{"compound": "N on O's site in amorphous InGaZnO4 (cooled at 270 K/ps)", "system": "Fermi level at the conduction band minimum, against ½N2 and ½O2", "method": "DD-PBE0", "remark": "a learned potential made the glass; not checked against measurements, and a related check on crystals missed; a single hole may be bound too weakly", "standard deviation over sites of the formation energy (charge 0) [eV]": 0.22}